Calculated properties

* monoclinic PbCd3S4 in No. 8, (010) slab, 6.3 Å thick layer: HSE06 ionization potential 5.61 eV
* monoclinic HfTe2Cl2 in No. 12, (001) slab, 12.9 Å thick layer: PBEsol ionization potential 5.09 eV
* CuC3NH4I in P-1, sheet, 1 layer: SOGGA ionization potential 4.26 eV
* wolframite-type gallium niobate, (010) slab, 11.1 Å thick layer: HISS+SOC ionization potential 9.23 eV
* orthorhombic BVO (BiVO4) in No. 60, (010) slab, 5.9 Å thick layer: PBEsol ionization potential 7.40 eV
* InGaNAs in R3m, (11-20) surface, 9.3 Å film: r²SCAN+D3(BJ) ionization potential 4.80 eV
* monoclinic AgBi2Se3Cl in No. 11, (010) slab, 10.2 Å thick layer: LDA ionization potential 5.31 eV
* tetragonal GdCuOSe in No. 129, (100) slab, 5.8 Å thick layer: HISS ionization potential 4.09 eV